Computed values

Crystal & System & Functional & Remark & Shortest bond from adsorbate Si to surface Si [Å] & Longest Si–H bond in the adsorbed species [Å] & d(Si–Si) in the adsorbate [Å] \\
\hline
SiH$_3$SiH$_2$SiH$_2$ on Si-terminated C54 TiSi$_2$(111) with 15.4 preadsorbed F atoms per nm² & lateral cell area: 1.36 nm² & rev-vdW-DF2 & the surface itself rearranges; the layer rearranges into a lower form than its reference; the layer has a lower arrangement that the search missed; may include a further rebuilding of the surface & 2.39 & 1.50 & 2.35 \\